Computed values

We ran r²SCAN+rVV10 on the reaction O-H* + O-MoO2Cl* → (O)2MoO2* + HCl (later ligand exchange; following O-H* + MoO2Cl2 → O-MoO2Cl* + HCl; the grafted Mo is bonded to one O of the surface) on 2×1-reconstructed Si(100) with OH and H sharing each dimer and no alternation of the OH side along the row (A = 1.18 nm² per surface cell) (remark: this method missed its lab check on barriers) and found that its reaction barrier is 0.85 eV and its barrier for the back reaction of the adsorbed products is 0.34 eV.

We ran HSE06-D3(BJ)//r²SCAN+rVV10 on the reaction benzaldehyde → C7H6O* (in which the surface's O-Si bond parts) on amorphous SiO2 with 4.1 OH per nm² (1.45 nm² cell) (remark: r2SCAN+rVV10 missed its lab check on barriers; one patch of a glass that a learned potential made; the slab has a lower form) and found that its activation barrier relative to the adsorbed state is 2.19 eV and its transition-state energy relative to the separated reactants is 0.77 eV.